Within r2SCAN meta-GGA, VMo2C2 (R-3m) is found to have a r2SCAN Fermi-surface spread of the superconducting gap Δk, including any spin-orbit correction of 50 %, a clean-limit λL (r2SCAN, SOC-corrected where applicable) of 50 nm, a ξ0 (clean limit, r2SCAN + any SOC correction) of 59 nm, a λ⟨ω²⟩ (r2SCAN, with any SOC correction) of 862 meV² and an ωln of 25.3 meV. Zr2GaN (P63/mmc) was studied in r2SCAN meta-GGA, where its r2SCAN Fermi-surface spread of the superconducting gap Δk, including any spin-orbit correction equals 105 %, its clean-limit λL (r2SCAN, SOC-corrected where applicable) equals 59 nm, its ξ0 (clean limit, r2SCAN + any SOC correction) equals 608 nm, its λ⟨ω²⟩ (r2SCAN, with any SOC correction) equals 317 meV² and its ωln equals 17.2 meV. Within r2SCAN meta-GGA, Sc8O7 (R-3m) is found to have a r2SCAN Fermi-surface spread of the superconducting gap Δk, including any spin-orbit correction of 46 %, a clean-limit λL (r2SCAN, SOC-corrected where applicable) of 84 nm, a superconducting coherence length in the clean limit of 12 nm, a λ⟨ω²⟩ (r2SCAN, with any SOC correction) of 785 meV² and a logarithmic moment ω_log of the Eliashberg spectral function at the r2SCAN level, after any spin-orbit correction of 16.8 meV. Within r2SCAN meta-GGA, V3BN (Pnma) is found to have a r2SCAN Fermi-surface spread of the superconducting gap Δk, including any spin-orbit correction of 41 %, a clean-limit λL (r2SCAN, SOC-corrected where applicable) of 96 nm, a ξ0 (clean limit, r2SCAN + any SOC correction) of 43 nm, a λ⟨ω²⟩ (r2SCAN, with any SOC correction) of 857 meV² and an ωln of 32.1 meV.